Q: What does r2SCAN give for the Sc6Sb5Te(010) surface in C2/m (6.2 Å thick layer)?
A: The specific surface energy is 1.2 J/m^2.